Calculated properties

With TM, we obtain for a neutral carbon vacancy (V_C) (site 1 of 4) in NbTi5C6 (P2/m) (24-atom cell) a N(E) within ~0.4 eV of E_F of 0.276 states/eV per atom.
Calculations on a neutral copper vacancy (V_Cu) in L13 Pt3Cu (32-atom cell) with r²SCAN yield a N(E) within ~0.4 eV of E_F of 0.917 states/eV per atom.
With HSE06, we obtain for a neutral Au vacancy in Ba2Au (I4/mcm) (24-atom cell) a N(E) within ~0.4 eV of E_F of 0.851 states/eV per atom.
Calculations on a neutral Cu vacancy (site 1 of 2) in YPd6Cu6 (C2/m) (26-atom cell) with r²SCAN+D3(BJ) yield a N(E) within ~0.4 eV of E_F of 0.304 states/eV per atom.
Calculations on a neutral scandium vacancy (V_Sc) (site 2 of 3) in Sc5SbBi4 (Immm) (30-atom cell) with OFR2 yield a N(E) within ~0.4 eV of E_F of 0.337 states/eV per atom.
With BLYP, we obtain for a neutral iridium vacancy (V_Ir) in Mg4IrCu3 (P4/mmm) (32-atom cell) a N(E) within ~0.4 eV of E_F of 0.349 states/eV per atom.
Calculations on La2Ni2AsP (P-6m2) with PBEsol yield a N(E) within ~0.4 eV of E_F of 0.544 states/eV per atom.
Calculations on Zr2CrWTa4C8 (P-1) with HSEsol yield a N(E) within ~0.4 eV of E_F of 0.241 states/eV per atom, a spin polarization near the Fermi level of -6.06 % and a highest spin magnetic moment among all atomic sites of 2.578 Bohr magnetons.